r2SCAN ΔSCF predicts that an In atom (with a share of the trapped electrons; neighbours O at 2.21, 2.25, 2.30, 2.39 and 2.42 Å; nearest metal In at 2.87 Å; 2.76 Å from the defect) at interstitial H (charge -1; as a hydroxyl; nearest metals Ga at 2.3 Å, Zn at 2.6 Å, In at 2.8 Å, In at 2.8 Å and Zn at 2.9 Å) in amorphous InGaZnO4 of low density (5.53 g/cm³) (remark: not checked against measurements; a learned potential made the glass; it may ionize in a larger cell; metals trap two of the electrons, and in HSE06 such forms are almost never as stable as charge +1; includes a lasting rearrangement of the glass; without the cell's charged background, about 0.2 eV higher per unit of positive charge) has an In 3d core-level binding energy shift relative to the In average in the defect-free film of -0.66 eV.